Calculated properties

Calculations on H_i in a-In-Ga-Zn-O (In:Ga:Zn = 4:2:3) with DD-PBE0 (remark: a learned potential made the glass; not checked against measurements; leaves out levels buried in the valence band; some of its traps are shallow in r2SCAN, and may ionise in a larger cell) yield a standard deviation over sites of the filled Kohn-Sham defect level (charge -1, as a hydroxyl beside two trapped electrons) of 0.48 eV.
With r2SCAN, we obtain for the 12.7° [110] asymmetric tilt grain boundary (-6 6 7)/(-7 7 5) in fcc Cu (remark: not checked against measurements; a lower structure may exist; may depend on the cell's size) a GBE of 0.61 J/m^2.
With PBEsol, we obtain for Sc-doped t-Hf0.5Zr0.5O2 (P42/nmc) with 6.25% cation substitution, 1.56% charge-compensating and 3.12% uncompensated O vacancies per O site (zero external stress, random alloy modelled by one Hf15Zr15Sc2O61 SQS) (remark: not checked against measurements; the tetragonal cell is distorted, and is tetragonal only on average) a mean optical dielectric constant of 5.81.
Calculations on interstitial-type H defect near the boundary of non-crystalline Al2O3 on non-crystalline SiO2 (1.5 Å deep in the amorphous SiO2 measured from interface #2, number of bonds: 1 to O for charge +1 e, 1 to Al for charge -1 e) with HSE06 (remark: one site in one model; the H stays a proton, with its electrons on the stack's own atoms; this method missed its lab check) yield an isotropic Al-27 hyperfine coupling constant of the atom with the largest spin density, charge state 0 of 499.1 MHz.
With PBEsol (partly with r²SCAN force constants) + T-matrix and Boltzmann transport, we obtain for O(P) in gallium phosphide (q = +1, n_def = 1 × 10²⁰ cm⁻³, no scattering by free carriers) (remark: the same calculation in r2SCAN missed its lab check on dopants that give free carriers; the defect's scattering is probably a little low; rough, as an atom is too loosely held to be harmonic) an avg. phonon-defect scattering rate (ΔIFC only, f = 0.5 THz) of 0.19 ns⁻¹, an avg. phonon-defect scattering rate (ΔIFC only, f = 1 THz) of 14 ns⁻¹, an avg. phonon-defect scattering rate (ΔIFC only, f = 1.5 THz) of 61 ns⁻¹, an avg. phonon-defect scattering rate (ΔIFC only, f = 2 THz) of 17 ns⁻¹ and an avg. phonon-defect scattering rate (ΔIFC only, f = 3 THz) of 48 ns⁻¹.
Calculations on a single Nb adatom on bare TiN(100) with r²SCAN+rVV10 (remark: this method missed its lab check on metal adatoms; the program warned about an electronic state) yield an Ead, free-atom reference (negative for exothermic adsorption) of -3.241 eV.
With r2SCAN, we obtain for hydrogen interstitial (H_i) in amorphous In2O3 (structure 6, 180 atoms per cell, EF = EC, μ = ½E(H2)) (remark: a learned potential made the glass; not checked against measurements; the trap may ionise in a larger cell; includes a lasting rearrangement of the glass) a lowest formation energy over all sites for a hydroxyl next to two trapped electrons at charge -1 of 0.82 eV.
Calculations on an O atom (bonded to 1 Ga and 3 Zn; 2.92 Å from the defect) at an O vacancy holding two H (charge 0; as two H on metals; the missing O was bonded to 2 Ga and 1 Zn; nearest metals Zn at 1.9 Å, Ga at 1.9 Å, Ga at 2.1 Å, Ga at 3.0 Å and Ga at 3.1 Å) in amorphous mixed oxide of indium, gallium and zinc in the atomic proportions 1:1:4 with r2SCAN (remark: not checked against measurements; a learned potential made the glass; includes a lasting rearrangement of the glass; with the core hole its sign may differ) yield an initial-state chemical shift of the O 1s binding energy from its mean in the defect-free film of -0.11 eV and a ΔEB(O 1s, initial state) with respect to the same site in the defect-free cell of -0.02 eV.
With HSE06-D3(BJ) on r²SCAN+rVV10 geometries, we obtain for one H2O molecule on free-standing graphene with a divacancy (remark: r2SCAN+rVV10 missed its lab check on the few such cases measured; the molecule can also react with the sheet) an energy of physisorption (negative if energetically favourable) of -0.140 eV.
Calculations on non-polar orthorhombic (Pbcn) HfO2 with Ce on 12.5% of the cation sites, with the dopants filling adjacent cation planes in turn, normal to the polar phase's a axis (stress-free, Hf28Ce4O64 cell) with r²SCAN+rVV10 yield a cell volume divided by the number of cation sites of 37.06 Å3.
Calculations on O_i in a-In-Zn-O (In:Zn = 5:1) (at a site where it rests at charge 0 as a peroxide ion, with O bonded to Zn at 1.98 Å, Zn at 2.05 Å, In at 2.22 Å, and O bonded to Zn at 2.01 Å, In at 2.42 Å, In at 2.44 Å, Fermi level at the conduction band minimum, against ½O2) with DD-PBE0 (remark: a learned potential made the glass; not checked against measurements, and a related check on crystals missed; a single hole may be bound too weakly; one site in one model) yield a formation energy at charge -1 of 0.47 eV.
With PBEsol ΔSCF on r²SCAN+rVV10 geometries, we obtain for a surface O atom (bonded to H and Al, and to Si of the adsorbate; donating 2 H bonds to O; 0.3 Å above the adsorbate-free surface's top heavy atom) beside intact adsorbed SiH2Cl2 on (0001)-oriented α-Al2O3 with its surface hydroxylated to 15.3 bridging OH per nm² (surface concentration Γ = 0.73 nm⁻²) (remark: its lab check passed, but had no case like this; a bond of the surface opens) an EB(O 1s) (adsorbate-free surface E_vac = 0, calibrated to one experimental line) of 536.98 eV and an EB(O 1s) − EB(substrate O 1s) of 2.63 eV.
With HSE06 at r²SCAN's lattice, we obtain for the Ni(i)–C(Si) pair in silicon (charge 0, Cs symmetry, local vibrational mode: the highest of 3 found about its light atoms) (remark: further local modes may be missing) a harmonic vibrational frequency (64-site supercell, single k-point) of 626 1/cm.
Calculations on the reaction NiCp(NO)* → Ni(Cp)* + NO* on Ni(111) with harmonic transition-state theory on optB88-vdW//rev-vdW-DF2 (remark: the same calculation in rev-vdW-DF2 missed its lab check on barriers) yield a log10 kf(200 °C) in s⁻¹ of 8.9, a log10 kf(300 °C) in s⁻¹ of 9.7, a log10 kf(400 °C) in s⁻¹ of 10.3, a lg(k_rev/s⁻¹) at 300 °C, site-normalised, unit coverages of 6.9 and a log10 of the reaction probability per incident gas molecule at 300 °C of 0.0.
With PBE0-D3(BJ)//ωB97X-D3(BJ), we obtain for the gas-phase dissociative electron attachment e⁻ + InMe(OtBu) → In(OtBu) + CH3⁻ (remark: not checked against measurements) a minimum energy thermochemically required for the reaction at 0 K of 0.76 eV.
Calculations on the reaction O(surface) + 2 HF(g) → 2 F(surface) + H2O(g) on initially bare MgO(100), after replacing 5.7 O per nm² by 2 F each (1.41 nm² cell) with r²SCAN+rVV10 (remark: not checked against measurements; a rebuilt layer, which a real surface needn't reach) yield a mean reaction energy between zero coverage and this coverage of -2.40 eV and a mean energy change of the reaction on going from 2.8 nm⁻² to this coverage of -2.61 eV.
Calculations on H_i in a-In-Ga-Zn-O (In:Ga:Zn = 1:4:1) (-1 charge state, hydroxyl O coordinated to Ga (2.02 Å), Zn (2.04 Å) and In (2.29 Å), H 2.11 Å from its second-nearest O) with r2SCAN (remark: a learned potential made the glass; this method's wavenumbers just missed their lab check) yield a harmonic wavenumber of the O–H stretching mode of 3605 1/cm, a d(O–H) of 0.974 Å and a Bader charge of H of 0.58 e.
Calculations on cyclo[CH(SiCl2)CHCHCHCH] adsorbed on Ni/Si-terminated NiSi(010) (axes b < a < c) with rev-vdW-DF2 yield a total net Bader charge summed over the adsorbate atoms of -1.24 e, a work function shift on adsorption at 1 adsorbate per 1.16 nm² of -0.27 eV and a highest harmonic wavenumber of the adsorbate of 3093 1/cm.
With LC-ωPBE-D3(BJ)/SMD//B3LYP-D4, we obtain for the aqueous cleavage of the Si-O bond of Si(OH)2(O⁻)-OSiH3 (a cluster model of SiO2 in an alkali) by H3PO4 (3 further explicit waters, etchant at 1 mol/L, associative path) (remark: this method missed its lab check) a Gibbs free energy of the reactant complex relative to the separated reactants at 25 °C of -63.4 kJ mol⁻¹, a Gibbs free energy of the first transition state (Si-O bond formation) relative to the separated reactants at 25 °C of -24.9 kJ mol⁻¹, a free energy ΔG of the reaction intermediate referenced to infinitely separated reactants (adduct, 25 °C) of -26.5 kJ mol⁻¹, a ΔG(separated reactants → TS2) for Si–O bond cleavage with transfer of hydrogen at 25 °C of -0.2 kJ mol⁻¹ and a ΔG of the product complex vs. separated reactants (25 °C) of -47.1 kJ mol⁻¹.
Calculations on an inhibitor layer of trimethoxy(phenyl)silane (bound by SiPh(OMe)3 + H* → SiC8H11O2* + CH4O) on amorphous HfO2 surface bearing 6.7 OH groups per nm² (1.19 nm² surface unit cell) with r²SCAN+rVV10 (remark: this method missed its lab check on layers' densities and losses; one patch of a glass that a learned potential made; sensitive to the site) yield a ΔE_rxn per added molecule, 0 → 0.8 nm⁻² of -1.24 eV, a ΔE_rxn per added molecule, 0.8 → 1.7 nm⁻² of -0.98 eV, a ΔE_rxn per added molecule, 1.7 → 2.5 nm⁻² of -0.55 eV and a ΔE_rxn per added molecule, 2.5 → 3.3 nm⁻² of 0.72 eV.
Calculations on an O atom (neighbours Zn at 1.92 Å (which has 4 O), Ga at 1.95 Å (5 O), In at 2.19 Å (5 O), In at 2.22 Å (6 O)) in amorphous mixed oxide of indium, gallium and zinc in the atomic proportions 1:2:1 (defect-free, melt-quenched sample 3) with LAK ΔSCF on r²SCAN geometries (remark: not checked against measurements; a learned potential made the glass) yield an O 1s chemical shift in binding energy, referenced to the average of all O sites in the defect-free film of -0.39 eV.
With PBE0-D3(BJ)/SMD//B3LYP-D4, we obtain for the aqueous-phase oxidation of GaCl2(H2O)-SbH2 (a model cluster for GaSb) with H2O2 at the Ga-Sb bond (microsolvated by 3 additional waters, etchant at 1 mol L⁻¹, alternative to the lowest-energy path found, oxidation in a single step) (remark: this method missed its lab check; the metal has fewer neighbors than in many solids, so may react far more easily than its film; the metal may hold too few waters; ωB97M-V's barriers on metals are below measured ones) a ΔG‡ at 25 °C (maximum rise in G from the reactants or any prior minimum) of 87.6 kJ mol⁻¹.
Calculations on the reaction CH2* → CH* + H* on Mo/Si-terminated tetragonal MoSi2(110) with harmonic transition-state theory on r²SCAN+rVV10//rev-vdW-DF2 (remark: the same calculation in rev-vdW-DF2 missed its lab check on barriers) yield a log10 kf(200 °C) in s⁻¹ of 11.7, a log10 kf(300 °C) in s⁻¹ of 12.0, a log10 kf(400 °C) in s⁻¹ of 12.2 and a lg(k_rev/s⁻¹) at 300 °C, site-normalised, unit coverages of 5.7.
Calculations on the removal of one surface atom as ZrF4(g) on initially clean monoclinic ZrO2(-111) with 10.5 HF per nm² adsorbed (surface unit cell of 1.33 nm²) with rev-vdW-DF2//r²SCAN+rVV10 (remark: not checked against measurements; a rebuilt layer, which a real surface needn't reach; an upper bound) yield an E_removal (easiest site found, any ligands from the surface) of 2.55 eV.